Q: What does r2SCAN+rVV10 give for the reaction Et* → CH2=CH2* + H* (ligand's decomposition on a metal; following C2H6 → Et* + H) on adsorbate-free Ta(110) (1.23 nm² cell)?
A: The transition-state Bader charge of the reacting H atom is -0.25 e.

Q: What does r2SCAN+rVV10 give for the reaction O-H* + Ni(dmamp)2 → O-Ni(dmamp)* + Hdmamp (first ligand exchange; dmamp = 1-dimethylamino-2-methyl-2-propoxo) on α-cristobalite SiO$_{2}$(101) with 4.9 single Si-OH groups per nm² (1.63 nm² cell)?
A: The transition-state Bader charge of the reacting H atom is 0.62 e, the transition-state Bader charge of the reacting Ni atom is 1.22 e and the transition-state Bader charge of the reacting N atom is -1.04 e.